Calculated properties

crystal, space group, system, method, remark, result
ordered In0.5Al0.5P, P-4m2, Zr substitutional on Al, r2SCAN with HSE06 band edges + a polaron self-interaction correction, such peaks were too low in GaN; this method missed its lab check on levels, peak photon energy emitted if hole capture by the 0 charge state is radiative 1.32 eV
C-type La2O3, -, "Mg substitutional on La, site 8a, first coordination shell 6 × O, average site–O distance 2.45 Å", r2SCAN with HSE06 band edges, such peaks were too low in GaN; this method missed its lab check on levels, "E_em (radiative e⁻ capture, initial charge 0) 2.56 eV"
Mg3CdTe4, P-43m, "Pt on Mg's site, an ordered alloy", r2SCAN+rVV10 with HSE06 band edges, such peaks were too low in GaN, peak photon energy emitted if hole capture by the -1 charge state is radiative 1.39 eV